crystal	space group	method	⟨d⟩ from the Al site to its 4 NNs [angstrom]
monoclinic CuAlO2	#5	PBEsol	1.775
monoclinic Zr4HfAlN6	#12	r2SCAN	1.949
monoclinic Hf2Al2C3	#12	r2SCAN	2.068
monoclinic ordered Al0.25Ga0.75P0.5As0.5	#8	r2SCAN	2.406
monoclinic ordered AlSe0.25S0.75	#8	rev-vdW-DF2	2.416
ZnAlGaSe2Te2	C2	PBEsol	2.525
monoclinic CuHg2AlSe4	#8	r2SCAN	2.460